trigonal PbLa2Cl2 (P-3m1), neutral Cl vacancy, simulation box of 30 atoms / DD-RSH-CAM (remark: doubtful) / net spin moment of the cell 0.500 μB / largest spin moment on one atom 0.024 μB
orthorhombic Pd2Ta (Immm), Sn at the Ta position, on 1 of 9 sublattice sites / GGA-PBEsol / density of states within about 0.4 eV of the Fermi level 0.586 states/eV per atom
cubic CoLaSrH6 (F-43m), neutral La vacancy, simulation box of 36 atoms / rev-vdW-DF2 / density of states within about 0.4 eV of the Fermi level 0.308 states/eV per atom / largest spin moment on one atom 0.000 μB
tetragonal NiRu2Sc3 (P4/mmm), Fe at the Ni position, on 1 of 4 sublattice sites / GGA-PBEsol / substitution energy 1.37 eV
Zr2Ir3PtSi4 (P-4m2), neutral Ir vacancy (5-fold site), 40-atom cell / r²SCAN / mean outward shift of the defect site's first shell of neighbours -0.216 Å / largest shift of a host atom 0.243 Å
triclinic SnIn2S5 (P1) / HSE / calculated widest gap near the Fermi level 2.501 eV / calculated gap between filled and empty levels 2.501 eV
monoclinic Mo4S7Te (Cm), neutral Mo vacancy (site 4 of 4), vs. pure elements, 24 atoms/cell / rVV10 / defect formation energy 4.21 eV
tetragonal Zn4PtMg5 (P4/mmm), neutral Pt-on-Zn antisite defect (8-fold site), simulation box of 40 atoms / r²SCAN / mean outward shift of the defect site's first shell of neighbours -0.074 Å / largest shift of a host atom 0.225 Å
HfTa4C5 (I4/m), (001) surface, 4.5 Å film / HSE / work function 3.08 eV
rhombohedral BiInK2Cl6 (R3) / HSE / calculated widest gap near the Fermi level 3.085 eV / calculated gap between filled and empty levels 3.085 eV
Nb2Cu3Al (P63/mmc), Hf substituting for Nb, 1 in 12 / PBEsol+DMFT / largest lasting moment of a d shell in the paramagnet 0.547 μB / largest instantaneous moment of a d shell 1.841 μB
tetragonal Sn2AgMgSr (I-4m2), (100) face, 9.2 Å thin film / HSE / calculated band gap 0.00 eV